DFT results

B3PW91 run on C18H18Cl2N2O2 (#2) finished: calculated minimum direct band gap = 4.366 eV
GGA-PBEsol run on AlB3N3P (#38) finished: near-Fermi-level density of states (DOS, window half-width ≈ 0.2 eV) = 0.167 states/eV per atom
r²SCAN run on BeHgCuSe3 (#44), cell parameters taken from BeHgCuS3 finished: near-Fermi-level density of states (DOS, window half-width ≈ 0.2 eV) = 0.292 states/eV per atom
GGA-PBEsol run on rocksalt NiO, +1.6% (001) biaxial strain (remark: not the ground state; doubtful) finished: lowest optical-branch frequency at the BZ center (negative for an imaginary mode) = 276.4 1/cm
r²SCAN+D3(BJ) run on C7H5P (#7), at 1 gigapascals finished: V/N = 10.8 Å3/atom
GFN1-xTB (tight binding) run on ordered Hf0.25Ti0.75Se2 (#12), at 1 gigapascals (remark: doubtful: it relaxed to a cell whose proportions differ from the given one's by over 8%) finished: near-Fermi-level density of states (DOS, window half-width ≈ 0.4 eV) = 1.634 states/eV per atom
vdW-DF run on Ni7Al (#139) finished: near-Fermi-level density of states (DOS, window half-width ≈ 0.2 eV) = 1.247 states/eV per atom, spin polarization near the Fermi level = -68.64 %, largest single-site spin moment (m_max) = 0.450 μB
optPBE-vdW run on InGaSe2 (P4/mmm) finished: bulk modulus = 49 GPa